Calculations on the reaction Ru(acac)2(CO)2* → Ru(CH3C(O)CHC(CH2)O)(acac)(CO)2* + H* on Ru(0001) precovered with 15.7 Si per nm² (1.59 nm² cell, acac: acetylacetonate) with RPBE//rev-vdW-DF2 (remark: the search may have missed a lower arrangement of the layer; the barrier may be too low, as DFT didn't follow the whole path; the reactant is unbound in this method, so this means little) yield a transition-state energy relative to the adsorbed reactant of 0.99 eV.
With optB88-vdW//rev-vdW-DF2, we obtain for the reaction MoH(Cp)* → Mo(Cp)* + H* on Si-terminated hexagonal MoSi2(10-11) (remark: the same calculation in rev-vdW-DF2 missed its lab check) a transition-state energy relative to the adsorbed reactant of 0.74 eV.
With r²SCAN+rVV10//rev-vdW-DF2, we obtain for the elementary step Ta(CH₃O)₃(NH)(ad) → Ta(CH₃O)₃(ad) + NH(ad) on ε-TaN(10-11) terminated by N atoms (remark: the same calculation in rev-vdW-DF2 missed its lab check; the saddle has no imaginary mode on a rigid slab) a transition-state energy relative to the adsorbed reactant of 0.58 eV.
Calculations on cyclo[C(CH₂CH₃)(SiH)CHCHCHCH](ad) → C2H5C5H4(ad) + SiH(ad) on CoSi₂(111) (Si-terminated) with rev-vdW-DF2 (remark: this method missed its lab check; the barrier may be too low, as DFT didn't follow the whole path) yield a transition-state energy relative to the adsorbed reactant of 0.66 eV.
With RPBE//rev-vdW-DF2, we obtain for the elementary step CH₃CCCCH₃* + * → CH₃CCCCH₂* + H* on Mo(110) a transition-state energy relative to the adsorbed reactant of 0.68 eV.
Calculations on the reaction CH2CHCHCCH2* → CH2CCHCCH2* + H* on Si-terminated PtSi(011) (axes b < a < c) with r²SCAN+rVV10//rev-vdW-DF2 (remark: the same calculation in rev-vdW-DF2 missed its lab check) yield a transition-state energy relative to the adsorbed reactant of 1.88 eV and an energy of the activated complex relative to the reactant in the gas phase of -1.48 eV.
Calculations on the CH₃CH₂CH_ads → CH₃CH₂C_ads + H_ads step on the Ru/Si-terminated surface of CsCl-type RuSi(110) with optB88-vdW//rev-vdW-DF2 (remark: the same calculation in rev-vdW-DF2 missed its lab check) yield a transition-state energy relative to the adsorbed reactant of 0.20 eV.
Calculations on the reaction W((CH3)3CN)* → W* + (CH3)3CN* on W(110) with r²SCAN+rVV10//rev-vdW-DF2 (remark: the same calculation in rev-vdW-DF2 missed its lab check; a bond is so stretched that an adsorbate may be little more than its pieces; a ligand is bound by another atom than usual; the saddle has no imaginary mode on a rigid slab; the path may not begin at the reactant's pose) yield a transition-state energy relative to the adsorbed reactant of 0.80 eV.